Simulation summary

Task: estimate the HISS result for a trivalent silicon defect bonded to three carbon atoms near the interface of SiO₂ on the polar faces of 4H-SiC (0.8 Å into the 4H-SiC from interface 1, the Si face, (0001), of 4H-SiC against SiO2, total charge -1, reaction: Si-H → H in one of that atom's back bonds) (remark: one path at one site in one model; the bonds that change differ from those named; the same calculation in HSE06 missed its lab check).
Answer: energy of the transition state relative to the neutral passivated site alone and an electron at the conduction edge of 4H-SiC 3.62 eV and energy of the final state relative to the neutral passivated site alone and an electron at the conduction edge of 4H-SiC 3.17 eV